DFT results

H/Ge(100)-(2×1) with H-Ge-Ge-H dimers, etch step (*Ge)2(*GeH)Ge• + HF(g) → (*Ge)2(*GeH)GeF + H(g) (the dangling bond taking F from HF), 1.28 nm² cell
functional: r²SCAN+rVV10
vibrational zero-point energy of the separated products relative to that of the separated reactants: -0.19 eV

Ta(CH3)NCl2* dissociation into TaNCl2* + CH3* on the nitrogen-terminated (10-11) surface of ε-TaN
functional: r²SCAN+rVV10//rev-vdW-DF2
remark: the same calculation in rev-vdW-DF2 missed its lab check; an earlier saddle may be higher
activation energy from the adsorbed reactant: 0.59 eV

gas-phase dissociative ionization e⁻ + Mo(NtBu)(NMe2)2 → Mo(NtBu)(NMe2) + NMe2⁺ (rearranged) + 2 e⁻
functional: r²SCAN-D4//ωB97X-D3(BJ)
remark: not checked against measurements; a ground state's spin is unsure
minimum energy thermochemically required for the reaction at 0 K: 8.84 eV

hydroxylated monoclinic HfO2(001), with 7.6 bridging OH per nm², F atom (bonded to B, and to Hf of the surface) of intact adsorbed BF3, coverage 0.95 per nm²
functional: r²SCAN ΔSCF on r²SCAN+rVV10 geometries
remark: not checked against measurements
E_B(F 1s) − E_B(F 1s, F bonded to B in BF3 gas): -3.48 eV
F 1s binding-energy shift excluding final-state relaxation, relative to F bound to B in gaseous BF3: -1.09 eV
final-state contribution to the F 1s core-level shift relative to F bonded to B in gas-phase BF3: -2.39 eV